Calculated properties

a (100)-oriented Bi2Pt surface in I4/mmm (8.5 Å thick film) was studied in GGA-PBE (remark: doubtful: it includes the strain energy of another functional's geometry), where its surface energy equals 0.52 J/m².
a (100)-oriented NiPtGeSi surface in P2_1 (14.6 Å thick film) was studied in r²SCAN (remark: doubtful: it includes the strain energy of another functional's geometry), where its surface energy equals 0.69 J/m².